Within r²SCAN, a (121) slab of Na3AlO2(O2) [Imma, orthorhombic] is found to have an E_vac − E_VBM of 3.63 eV.
Li3Zr12O8N8 [P2/m, monoclinic] was studied in r²SCAN, where its volumetric mass density equals 6.12 g/cc, its energy relative to the most stable decomposition products equals 89 meV atom⁻¹, its energy of cohesion equals 6.75 eV/atom and its total DOS at the Fermi energy equals 0.27 per eV per atom.
CsCa2NH2 [P-3m1, trigonal] was studied in r²SCAN+rVV10, where its magnetic moment per atom equals 0.00 μ_B/atom.
Within r²SCAN, a (10-1) slab of Mo2SbS2 [P2_1/m, monoclinic] (remark: on (10−1), nearest to Mo and Sb) is found to have a r2SCAN dissociative adsorption energy of CH4 (adjacent fragments) of 1.46 eV.
Within DD-r²SCANH, B7O2N5F2 [P2_1, monoclinic] is found to have a DD-r²SCANH direct–fundamental gap difference E_g,dir − E_g of 0.00 eV.
Mg3BSb3 [P6_3/m, hexagonal] was studied in HSE, where its computed E_gap equals 1.48 eV.
A (010) slab of lithium tantalum oxide Li5TaO5 [C2/m, monoclinic] was studied in r²SCAN, where its E_surf equals 0.72 J/m^2.
the copper zirconium telluride Cu4Zr3Te6 [C2/m, monoclinic] was studied in r²SCAN+rVV10, where its bulk modulus equals 38 GPa.
Within r²SCAN, a neutral tin-site vacancy (V_Sn) in half-Heusler HfPdSn is found to have a change in net spin moment caused by a single vacancy of 0.00 Bohr magnetons.
KLaCo4Ge2As2 [P4/mmm, tetragonal] was studied in r²SCAN, where its largest site-resolved magnetic moment equals 1.32 Bohr magnetons, its J_s equals 0.00 T, its abs(P(E_F)) equals 0.00 % and its E(lowest non-FM order) − E(FM) equals -33 meV per magnetic atom.
Within r²SCANh, the cesium gadolinium scandium oxide Cs3GdSc2O6 [P6_3/mcm, hexagonal] (remark: the magnetic order is undecided) is found to have a magnetic moment per atom of 0.58 μ_B/atom.
Within GGA-PBEsol, the barium strontium germanide Ba3SrGe2 [P2_1/m, monoclinic] is found to have a V/N of 35.8 Å3/atom.
Within r²SCAN, a hydrogen interstitial (H_i) in Ni4Rh intermetallic [I4/m, tetragonal] (remark: in a cell of 15 atoms) is found to have a binding energy of a single interstitial H atom of -0.19 eV and a volume occupied by a single inserted H atom of 2.2 Å^3.
A (10-11) slab of lanthanum zinc nitride LaZn3N3 [P6_3/mmc, hexagonal] was studied in r²SCAN (remark: perhaps lowered by a distortion), where its E_surf equals 1.12 J/m^2.
Within r²SCAN+rVV10, the sodium barium bismuth telluride NaBa7Bi3Te3 [R3, rhombohedral] is found to have a magnetic moment per atom of 0.00 μ_B/atom.
Within r²SCAN, the magnesium zirconium oxide Mg2Zr5O12 [P-1, triclinic] is found to have a modulus of elasticity in shear of 82 GPa and a modulus of elasticity of 216 GPa.
RbNi12CuZn9Sb2 [P4/mmm, tetragonal] was studied in r²SCAN, where its volumetric mass density equals 7.95 g/cc, its energy of cohesion equals 3.38 eV/atom and its total DOS at the Fermi energy equals 0.298 per eV per atom.
Within r²SCAN, the calcium iron iridium boride Ca2FeIr5B2 [P4/mbm, tetragonal] is found to have a V/N of 13.9 Å3/atom.
BeSiB2 [P4_2/mmc, tetragonal] was studied in r²SCAN, where its volumetric mass density equals 2.55 g/cc, its energy of cohesion equals 4.79 eV/atom and its total DOS at the Fermi energy equals 0.20 per eV per atom.
Within r²SCAN, L21 TiMnCo2 is found to have a largest site-resolved magnetic moment of 3.35 Bohr magnetons, a J_s of 1.17 T, an abs(P(E_F)) of 84 % and an E(lowest non-FM order) − E(FM) of 163 meV per magnetic atom.
the lead zirconium oxide Pb2ZrO4 [P4_2/mbc, tetragonal] was studied in a calculation of effective masses (r²SCAN on HSE06's structure, without spin-orbit coupling), where its energy separation to the next band at the valence band maximum equals 0.10 eV.
Within r²SCAN, Zn5B12N2 [R-3m, rhombohedral] is found to have a V/N of 9.7 Å3/atom.
Within r²SCAN, Li3MgSiN3 [Pbca] is found to have a bulk modulus of 86 GPa.
LiCoP2O7 [P21] was studied in r²SCAN+U, where its V/N equals 11.6 Å3/atom.